Simulation summary

crystal & system & method & remark & result \\
\hline
Si(100)-(2×1):H with one H per dimer atom & etch step (*O)2(*SiH)SiH + HCl(g) → (*O)(*SiH)SiHCl + *OH (HCl breaking the Si-O back bond; O inserted in two of its back bonds), 1.18 nm² slab model & transition-state theory on HSE06-D3(BJ)//r²SCAN+rVV10 with a CCSD(T) cluster correction & r2SCAN+rVV10 missed its lab check on barriers & log10 of the forward rate per vacant site (s⁻¹) from the gas at a reactant partial pressure of 1 Torr and 25 °C -7.4; log10 of the forward rate per vacant site (s⁻¹) from the gas at a reactant partial pressure of 1 Torr and 250 °C -3.3; log10 of the forward rate per vacant site (s⁻¹) from the gas at a reactant partial pressure of 1 Torr and 600 °C -1.0; log10(k/s⁻¹) for barrier crossing from the adsorbed state at 25 °C -2.0; log10(k/s⁻¹) for barrier crossing from the adsorbed state at 250 °C 3.8; log10(k/s⁻¹) for barrier crossing from the adsorbed state at 600 °C 6.9 \\
hydroxylated (101) surface of α-cristobalite SiO2, 4.9 OH nm⁻², all single silanols & reaction O-WF5* + H2O → O-WF4(OH)* + HF (co-reactant's ligand exchange; following O-H* + WF6 → O-WF5* + HF; the grafted W is bonded to one O of the surface), lateral cell area of 1.63 nm² & transition-state theory on RPBE//r²SCAN+rVV10 & r2SCAN+rVV10 missed its lab check on barriers & log10 of the rate in s⁻¹ per unoccupied site for gas-phase reactant at 1 Torr crossing the barrier at 100 °C -12.0; log10 of the rate in s⁻¹ per unoccupied site for gas-phase reactant at 1 Torr crossing the barrier at 200 °C -9.5; log10 of the rate in s⁻¹ per unoccupied site for gas-phase reactant at 1 Torr crossing the barrier at 300 °C -7.8; log10 of the rate in s⁻¹ per unoccupied site for gas-phase reactant at 1 Torr crossing the barrier at 400 °C -6.7; log10(k/s⁻¹) from the adsorbed state at 100 °C -5.5; log10(k/s⁻¹) from the adsorbed state at 200 °C -2.1 \\